Calculated properties

1. Au3AgIn3Sb2 [No. 119]: HSE06 ΔEf -0.11 eV/atom
2. TlSb2 [No. 191]: MACE-MPA-0 (machine-learned potential) (remark: without LO-TO splitting) top zone-centre optical mode 53 cm^-1
3. CaCu2HfS4 [No. 23], 3 GPa: r2SCAN median of the energy distribution of optical transitions 4.569 eV
4. ordered GaSe0.5S0.5 [No. 187]: rev-vdW-DF2 atomic volume 23.4 Å³/atom
5. HfTi3O8 [C2/m]: PBEsol (remark: doubtful) CBM effective mass 0.91 m_e
6. La2HfN2S2 [No. 139]: MACE-MPA-0 (machine-learned potential) ΔEf -1.95 eV/atom
7. Ni2AgSn6 [No. 12]: SevenNet-l3i5 (machine-learned potential) lowest optical-branch frequency at the BZ center (negative for an imaginary mode) 43.13 cm^-1
8. B2Al3As4Sb [Imm2]: r2SCAN mass density 4.316 g/cm^3, ⟨dNN⟩ 2.303 Å, a-axis lattice constant 3.791 Å, cell length b 3.814 Å, unit cell dimension c 27.89 Å, avg. NN distance at the B site (4 neighbors) 2.238 Å
9. MgMn2HfO6 [R3]: PBEsol ΔEf -2.46 eV/atom
10. La3Ni2Sn7 [No. 65], -1.6% uniaxial strain parallel to [010]: r2SCAN atomic volume 24.6 Å³/atom
11. BaTl2O4 [No. 63], +0.5% uniaxial strain parallel to [001]: PBEsol computed band gap Eg 0.00 eV
12. ordered Sn0.375Ge0.3125Si0.3125 [No. 156]: PET-OMat-S+D3(BJ) (machine-learned potential) Hill-averaged shear modulus GH 33.44 GPa, Hill Young's modulus EH 80.52 GPa, elastic stiffness constant C11 89.16 GPa, elastic stiffness constant C12 26.85 GPa, elastic stiffness constant C13 14.78 GPa, elastic stiffness constant C33 117.9 GPa